Calculated properties

According to rev-vdW-DF2, atomic Si on the stepped Rh(211) surface (1.4 Si atoms/nm², most stable site) has a wavenumber ν̃ of the lowest of three localised silicon vibrations in a static lattice of 227 cm^-1, a second lowest of the three Si normal-mode frequencies in a rigid host of 240 cm^-1 and a vibrational wavenumber of Si in the frozen host (highest of its three modes) of 295 cm^-1.